Computed values

## Cu1 La2 N2 [I4/mmm]
r²SCAN results
formation energy: -1.17 eV/atom

## CsBiO2 [Pbcm]
r2SCAN+rVV10 results
formation energy: -1.46 eV/atom

## As1 C3 Nb2 Zr2 [P6$_{3}$/mmc]
r²SCAN results
formation energy: -0.84 eV/atom

## Ba7 F48 Ir8 Mg1 [P$\bar{1}$]
r²SCAN results
formation energy: -2.66 eV/atom

## B2 Be1 O4 [Cc]
r2SCAN+U results
formation energy: -2.77 eV/atom

## Pb3 S1 Se2 [Cmcm]
r2SCAN+rVV10 results
formation energy: -0.64 eV/atom

## La4Cu2Te3 [C2/m]
r²SCAN results
formation energy: -1.27 eV/atom

## Ga2 Ge2 N2 Na1 Th2 [R$\bar{3}$m]
r2SCAN+rVV10 results
formation energy: -0.96 eV/atom

## Zr9Si7O32 [I-42m]
r²SCAN results
formation energy: -3.41 eV/atom

## Zr5CN4 [R-3m]
r²SCAN results
formation energy: -1.77 eV/atom

## O15 Ti8 [C2/m]
r²SCAN results
formation energy: -3.29 eV/atom
lab value: O15 Ti8 (P-1): formation enthalpy = -7105 kJ/mol (298 K)

## Ga7 Sn8 Ti20 [C2/m]
r²SCAN results
formation energy: -0.46 eV/atom

## O2 Pt1 Sc1 [R$\bar{3}$m]
r²SCAN results
formation energy: -2.37 eV/atom

## Ir1 N2 [P2$_{1}$/c]
r2SCAN+rVV10 results
formation energy: 0.22 eV/atom

## B2 Co5 Fe2 Y1 [Cmmm]
r²SCAN results
formation energy: -0.24 eV/atom

## Bi2 Cd3 F10 O1 [C2]
r2SCAN+rVV10 results
formation energy: -2.44 eV/atom